## (100) silicon substrate, originally bare with buckled dimers in a p(2×2) pattern, that has taken up 13.5 × 10¹⁴ Br atoms cm⁻², recoil ejection of SiBr3 from the surface, kick along the outward normal to the group SiBr3 as a whole, which has 1 Si-Si bond to the surface and whose Si lies 2.04 Å below the highest atom, 1.18 nm² cell at 0 K, one trajectory after a recoil of 2.562 eV, the departing fragment being the kicked atoms with any ligands that hung on them, less any that have broken away
r2SCAN molecular dynamics results
surface-normal kinetic energy of the escaping fragment at 39.58 fs: 2.09 eV
surface-normal kinetic energy of the escaping fragment at 83.3 fs: 1.40 eV
surface-normal kinetic energy of the escaping fragment at 146.89 fs: 0.55 eV
surface-normal kinetic energy of the escaping fragment at 337.68 fs: 0.07 eV
surface-normal kinetic energy of the escaping fragment at 476.79 fs: 0.24 eV
surface-normal kinetic energy of the escaping fragment at 596.03 fs: 0.28 eV

## hydroxylated monoclinic HfO2(001), with 7.6 bridging OH per nm², then modified (OH replaced by Cl: 1.9 per nm²), recoil ejection of HfCl from the surface, kick along the outward normal to the group HfCl as a whole, which has 5 Hf-O bonds to the surface and whose Hf lies 2.25 Å below the highest atom, 1.06 nm² cell at 0 K, one trajectory after a recoil of 20.37 eV, the departing fragment being the kicked atoms with any ligands that hung on them, less any that have broken away
r2SCAN molecular dynamics results
remark: may be off, as the trajectory didn't conserve energy well
surface-normal kinetic energy of the escaping fragment at 119.05 fs: 4.32 eV
surface-normal kinetic energy of the escaping fragment at 146.44 fs: 2.93 eV
surface-normal kinetic energy of the escaping fragment at 177.94 fs: 2.79 eV
surface-normal kinetic energy of the escaping fragment at 209.44 fs: 3.14 eV
surface-normal kinetic energy of the escaping fragment at 237.94 fs: 3.24 eV
surface-normal kinetic energy of the escaping fragment at 267.94 fs: 2.88 eV